Calculated properties

When a neutral Cd vacancy defect (Vac_{Cd}) (next to 1 Se and 3 Te) in rhombohedral Cd3Hg2SeTe4 in R3m (40-atom cell, from the pure elements) is calculated with PET-MAD-S 1.6 (machine-learned potential), the formation energy E_f is 2.47 eV. We ran optB88-vdW on a neutral Hf vacancy defect (Vac_{Hf}) in tetragonal HfGaS in P4/nmm (24-atom cell, from the pure elements) (remark: doubtful: it includes the strain energy of another functional's geometry) and found that its formation energy E_f is 3.54 eV. When a neutral W vacancy defect (Vac_{W}) in monoclinic NbWCrN3 in Cm (24-atom cell, from the pure elements) is calculated with MACE-MPA-0 (machine-learned potential), the formation energy E_f is 1.19 eV. When a neutral Si vacancy defect (Vac_{Si}) in rhombohedral Sn2GeSi3N8 in R3m (28-atom cell, from the pure elements) is calculated with MACE-MPA-0+D3(BJ) (machine-learned potential), the formation energy E_f is 8.74 eV. We ran GGA-PBEsol on a neutral Cu-on-Si antisite in Sc3Cu4Si2 in P-62m (27-atom cell, from the pure elements) and found that its formation energy E_f is 1.87 eV. We ran PET-MAD-S 1.6 (machine-learned potential) on a neutral Pb vacancy defect (Vac_{Pb}) (site 1 of 3) in triclinic MgPb3S3Se in P1 (32-atom cell, from the pure elements) and found that its formation energy E_f is 1.86 eV. We ran GGA-PBEsol on a neutral Ti-on-Al antisite defect (Ti_{Al}) (8-fold site) in tetragonal TiCo2Al3 in P4/mmm (24-atom cell, from the pure elements) and found that its formation energy E_f is -0.13 eV. When neutral interstitial Ti (Ti_{i}) in tetragonal Ti2Ge in P4/nmm (24-atom cell, Ti-rich) is calculated with r²SCAN, the formation energy E_f is 3.29 eV. We ran MS-PBEl on a neutral C vacancy defect (Vac_{C}) (next to 1 Ta and 5 Ti) in orthorhombic TaTi3C4 in Cmmm (48-atom cell, from the pure elements) (remark: doubtful: it includes the strain energy of another functional's geometry) and found that its formation energy E_f is 0.82 eV. When a neutral O vacancy (site 2 of 5) in PbBAsO5 in P31 (24-atom cell, from the pure elements) is calculated with LAK (remark: doubtful: it includes the strain energy of another functional's geometry), the formation energy E_f is 2.71 eV. When a neutral Ni vacancy defect (Vac_{Ni}) (site 2 of 2) in hexagonal HfTaNi6 in P-6m2 (24-atom cell, from the pure elements) is calculated with vdW-DF-cx (remark: doubtful: it includes the strain energy of another functional's geometry), the formation energy E_f is 2.01 eV. We ran MACE-MPA-0 (machine-learned potential) on a neutral Te vacancy defect (Vac_{Te}) (site 5 of 6) in monoclinic SnGe6STe6 in Cm (42-atom cell, from the pure elements) and found that its formation energy E_f is 1.10 eV.